Simulation summary

LDA run on VSnHfSe6 [P3m1], lattice fixed to that of VSnPtSe6 finished: density of states within about 0.2 eV of the Fermi level = 0.377 states/eV per atom, spin polarisation near the Fermi level = 67.63 %, largest spin moment on one atom = 1.264 μB
PBE run on KAlHf2O6 [Amm2] finished: volume = 14 Å³/atom
PBE run on β-NaFeO2-type MgSiN2 finished: volume = 11 Å³/atom
PBE+D3(BJ) run on SbNbN2Cl2 [R3m] finished: lattice constant a = 3.565 Å, lattice constant c = 28.41 Å, density = 4.997 g/cm³, mean distance to the nearest neighbour = 2.312 Å, shortest distance from Nb to its first shell of neighbours = 2.018 Å, longest distance from Nb to its first shell of neighbours = 2.082 Å
PBE run on CdFeO2 [Pmmm] finished: density = 6.898 g/cm³, mean distance to the nearest neighbour = 2.292 Å, lattice constant a = 3.165 Å, lattice constant b = 3.316 Å, lattice constant c = 4.593 Å, mean distance from the Fe site to its 6 nearest neighbours = 2.294 Å
r2SCAN run on ordered Sn0.5Ge0.5Te [C2/m], +0.75% biaxial strain parallel to (100) finished: volume = 30 Å³/atom
r²SCAN+D3(BJ) run on SiPCl [P1] finished: lattice constant a = 5.431 Å, lattice constant b = 5.433 Å, lattice constant c = 6.170 Å, density = 1.995 g/cm³, mean distance to the nearest neighbour = 2.076 Å, shortest distance from Si to its first shell of neighbours = 2.051 Å
LDA run on InS, sheet, lattice fixed to that of InSe finished: ionization energy = 5.9 eV